{"compound": "Mg3FeSi2O8", "space_group": "Pmc2_1", "method": "LAK", "theoretical VBM–CBM gap [eV]": 1.22}
{"compound": "Pb2CGe(10-10)", "space_group": "P6_3mc", "system": "film thickness 7.1 Å", "method": "GGA-PBEsol", "theoretical VBM–CBM gap [eV]": 0.00}
{"compound": "HgSe(10-10)", "space_group": "P3_221", "system": "film thickness 4.9 Å", "method": "HSE06@PBE", "theoretical VBM–CBM gap [eV]": 1.60, "lab value": "bulk HgSe (F-43m): band gap 0.0 eV (zero-gap material)"}
{"compound": "YF3", "space_group": "Pnma", "system": "(010) surface, 6.9 Å film", "method": "PBE0@PBE", "theoretical VBM–CBM gap [eV]": 10.12}
{"compound": "AgAl5", "space_group": "C2/m", "system": "(100) surface, 14.0 Å film", "method": "GGA-PBEsol", "theoretical VBM–CBM gap [eV]": 0.00}
{"compound": "InBi(100)", "space_group": "P4/nmm", "system": "film thickness 9.8 Å", "method": "GGA-PBEsol", "theoretical VBM–CBM gap [eV]": 0.00}
{"compound": "Sr2Br2ClI", "space_group": "P3m1", "method": "HSE06@PBE", "theoretical VBM–CBM gap [eV]": 3.99}
{"compound": "HfTiO4(100)", "space_group": "P-42_1m", "system": "film thickness 7.0 Å", "method": "DFT-LDA", "theoretical VBM–CBM gap [eV]": 2.57, "lab value": "HfTiO4 (orthorhombic, Pbcn): optical gap 3.42 eV (nanostructure, nanocrystalline sputtered film, allowed indirect transition, optical transmission)"}